DFT results

- BaB2Se6 in Cmce: r2SCAN+rVV10 electron density-of-states effective mass 2.23 m_0, hole DOS mass 0.73 m_0, minimum energy separation to the next conduction band for states near the CBM 0.13 eV, minimum directional electron effective mass 0.78 m_0, maximum directional electron effective mass 4.28 m_0, magnitude of the exchange splitting of the conduction band edge 0.00 eV
- actinium nickel carbide (AcNiC2) in Cc: DFT-r2SCAN compression modulus 126 GPa
- ErPt2Ga in P63/mmc, (10-13) surface: DFT-r2SCAN surface formation energy 1.40 J m-2
- Co-Ni-Ir compound Co3NiIr2 in Pm: DFT-r2SCAN heat of formation 0.01 eV atom⁻¹
- mercury zinc platinum telluride (HgZn34PtTe36) in Cm, (010) facet: PET-MAD, on structures that it relaxed and DFT didn't (remark: on the HgZn4PtTe6 side of (010), nearest to Pt) activation energy for dissociative chemisorption of H2(g) (ML potential energies and geometries) 0.28 eV, activation energy for H2* dissociation (ML potential energies and geometries) 0.34 eV, MLIP transition-state energy for H2 dissociation on MLIP-relaxed structures 0.28 eV
- Ga4Sb3As in P-43m, Hf on Ga's site: a hydrogen-like model (on r2SCAN+rVV10's band mass) (remark: a hydrogen-like estimate) HSE06 depth of the defect's deepest level from the nearer band edge 0.01 eV, hafnium donor binding energy below the conduction band edge with the HSE06 hybrid functional 0.01 eV
- Cs-Pt-Cd compound CsPt2Cd3 in P6/mmm: DFT-r2SCAN heat of formation -0.28 eV atom⁻¹
- lithium iron nitride (Li3FeN2) in Ibam: DFT-r2SCAN G-modulus 75 GPa, Young's modulus 178 GPa
- CaGeB2O6 in C2/c: DFT-r2SCAN ρ 4.41 g/cm³, ΔE vs. competing phases 102 meV/atom, E_coh 6.04 eV atom⁻¹
- Ta4C3Sb2 in P-3m1: r2SCAN+rVV10 cell volume per atom 15.6 Å³/atom
- ZnGeB2O6(0001) slab in R-3: DFT-r2SCAN surface formation energy 0.99 J m-2
- MgLi2Cs3PSeS in P2_1/m: rev-vdW-DF2 ρ 3.87 g/cm³, ΔE vs. competing phases 32 meV/atom